DFT results

| compound | space group | case | method | remark | result |
|---|---|---|---|---|---|
| 4H-carborundum | P6_3mc | Cl-P pair (ClC–PC), 4H polytype, charge -1, spin 1/2, on the hexagonal site of C and the quasi-cubic site of C, about C1 symmetry, nucleus: C with 4 Si at 1.83 to 1.89 Å, 1.83 Å from the atom with the most spin | HSE06 | probably depends on the cell's size | ¹³C isotropic hyperfine parameter a_iso 29.6 MHz; b(¹³C) (where A∥ = a + 2b) 1.90 MHz; N↑ − N↓ in the atom's Voronoi cell 0.030 electrons; s-orbital spin population in the atom's PAW sphere 0.004 electrons; PAW-sphere p spin population of the atom 0.005 electrons |
| monoclinic hafnium(IV) oxide | P2_1/c | C-Ti pair (CO–TiHf), charge -1, spin 1/2, on the O site with 4 Hf at a mean 2.20 Å, about C1 symmetry, nucleus: Hf with 6 O at 2.03 to 2.26 Å and 1 C at 2.34 Å, 2.34 Å from the atom with the most spin | r²SCAN on HSE06 geometries | hardly checked against measurements for such a metal; this charge is never the stable one; the isotropic part lacks core polarization | A_iso(¹⁷⁷Hf) 98.7 MHz; ¹⁷⁷Hf anisotropic hyperfine parameter b (A∥ = a + 2b) 13.4 MHz |
| Ru_2 on clean rutile TiO2(110) | - | lowest-energy geometry found, no chemical reaction with the support | r²SCAN+rVV10 | this method missed its lab check; the intact adatom is only metastable; depends on the slab's thickness | Eb/n relative to isolated adatoms (positive = attractive) 0.98 eV; energy required to detach a single atom from the cluster onto the bare surface as an isolated adatom 1.97 eV |
| alpha-Al2O3 | R-3c | C on Al's site, net spin 0 μB at charge +1 and 1 μB at charge 0 | HISS | such values missed their lab check | free-to-bound emission linewidth at 0 K (electron capture in charge state +1) 0.83 eV; FWHM at 0 K of the luminescence from hole capture by a centre of charge 0 1.03 eV |
| w-aluminium nitride | - | Ge-Ge pair (GeAl–GeAl), charge +1, spin 1/2, about Cs symmetry, nucleus: Ge with 4 N at 1.94 to 2.20 Å, part of the defect and with the most spin | PBEsol on HSE06 geometries | this charge is never the stable one; the isotropic part lacks core polarization | a_iso(⁷³Ge) -680 MHz; uniaxial part (A∥ − A_iso)/2 of the Ge-73 hyperfine tensor -4.97 MHz |
| c-boron nitride | - | vacancy-H pair (V_B–H_i), charge -2, C3v symmetry, local vibrational mode: the only one, mainly a stretch of N-H | RPBE at r²SCAN's lattice | - | wave number within the harmonic approximation 2759 cm^-1 |
| clean β-Si3N4(10-10) surface | - | C atom (bonded to 3 H and N; one of 2 alike) of intact adsorbed SiMe3(NMe2), surface coverage 0.76 nm⁻² | r²SCAN ΔSCF on r²SCAN+rVV10 geometries | not checked against measurements; a bond of the surface opens | C 1s core-electron binding energy (CEBE) relative to that of C with 3 H and one N as bonded neighbours in the free Me3SiNMe2 molecule 1.09 eV; initial-state contribution to ΔEB(C 1s), referenced to the C site with one N and 3 H neighbors in (CH3)3SiN(CH3)2(g) 2.31 eV; final-state (relaxation) part of the C 1s binding-energy shift vs C bound to 3 H and one N in gaseous (dimethylamino)trimethylsilane -1.22 eV |
| In-Ga-O in the amorphous phase (In:Ga at. ratio 2:1) | - | Ga atom (bonded to 4 O at 1.83 to 1.85 Å), non-defective cell, melt-quench realization 4 | HSE06 on r²SCAN geometries | such values missed their lab check; a learned potential made the glass | C_Q(⁷¹Ga) 14.4 MHz |
| an extra Cl atom in amorphous Ir45Ta55 | - | in one cell, at the highest saddle of the easiest endless path, with nearby atoms Ta 2.35, Ir 2.38, Ta 2.38, Ta 2.39, Ir 2.50, Ta 2.91 Å away, without zero-point energy | r2SCAN | not checked against measurements; a most stable site has a host atom moved to another place, and a lower one may have been missed; for H in metallic glasses such barriers are mostly above the measured ones; a learned potential made the glass | diffusion energy barrier 2.05 eV |
| a-InGaZnO (In:Ga:Zn = 3:2:1) | - | Ga atom (neighbours O at 1.84, 1.84 and 1.95 Å; H at 1.60 Å; nearest metal Zn at 2.83 Å; 1.6 Å from the defect) at an O vacancy holding one H (charge +1; as H on metal; the missing O was bonded to 1 In, 1 Ga and 2 Zn; nearest metals Ga at 1.9 Å, Zn at 2.3 Å, In at 2.5 Å, Zn at 2.6 Å and Ga at 3.2 Å) | r2SCAN | such values missed their lab check; a learned potential made the glass; includes a lasting rearrangement of the glass | C_Q(⁷¹Ga) -20.9 MHz; quadrupolar asymmetry 0.82 |
| O-vacancy–H complex near the interface of SiO2 on Si0.25Ge0.75(001) at its own relaxed lattice constant | - | 0.0 Å deep in a-SiO2, measured from interface 1 | HSE06 | one site in one model; this method missed its lab check | one third of the trace of the 73Ge hyperfine tensor A, atom with the most spin, charge state 0 -131.0 MHz |
| IrAl | Pm-3m | O-vacancy pair (O_i–V_Al) | PBEsol | not checked against measurements; a lower pair with a displaced host atom isn't counted; may not be converged with the cell's size; only metastable, as the same atoms are lower as a pair | defect formation energy relative to the lowest-energy O site at the Ir-rich limit where a native defect becomes spontaneous 2.43 eV; defect formation energy relative to the lowest-energy O site at the Al-rich limit where a native defect becomes spontaneous 2.76 eV; defect formation energy relative to the lowest-energy O site, with chemical potentials halfway between their extremes 2.59 eV |